Computed values

Tl$_{2}$GeS$_{3}$ (P-1, No. 2) | HSE06 | computed minimum direct band gap 2.43 eV